DFT results

r2SCAN run on FeRh2In3 intermetallic (#123) (remark: not the ground state) finished: density = 10.18 g/cc, average nearest-neighbor distance = 2.774 angstrom, cell length a = 3.146 angstrom, cell length c = 9.987 angstrom, average distance from the In site to the atoms in its nearest-neighbour shell = 2.923 angstrom